{"compound": "Ir_Mo defect in a free-standing 2H-MoS₂ monolayer", "method": "HSE", "remark": "such values missed their lab check", "(0/-) thermodynamic transition level above the valence band edge [eV]": 1.76, "(0/-) thermodynamic transition level below the conduction band edge [eV]": 0.46, "position of the 0/-1 defect transition level relative to E_vac [eV]": -4.62}